Calculated properties

formula & symmetry & case & functional & result \\
\hline
Ga4AlP5 & R3m & (0001) in-plane biaxial strain of +1.6% & PBEsol & volume 21 Å³ per atom \\
Pd5Ag & P4/mmm & - & r2SCAN & volume 15 Å³ per atom \\
SrAg2Ga3 & P6/mmm & - & TPSS & density of states within about 0.2 eV of the Fermi level 0.289 states/eV per atom \\
ZnMoN2 & P63mc & - & PBEsol & volume 10 Å³ per atom \\
Y2Mo2O7 & Fd-3m & at 5 GPa & HSE06 & largest spin moment on one atom 1.794 μB \\
Cs2TeCl4Br2 & I4/mmm & - & OFR2 & calculated band gap 2.2 eV \\
TaNi6Sb & P4/mmm & - & r2SCAN & density of states within about 0.2 eV of the Fermi level 0.735 states/eV per atom; shear modulus (Hill average) 81.35 GPa; Young's modulus (Hill average) 215.6 GPa; elastic constant C11 300.1 GPa; elastic constant C12 163.1 GPa; elastic constant C13 162.8 GPa \\
MnCo & Pm-3m & +1.5% axial strain in the [001] direction & MS1 & density of states within about 0.2 eV of the Fermi level 0.699 states/eV per atom; mean Fermi velocity 3.803 10⁵ m/s; spin polarisation near the Fermi level 79.37 %; largest spin moment on one atom 3.023 μB; energy relative to the unstrained cell 1.482 meV/atom; uniaxial stress, positive in tension 3.399 GPa \\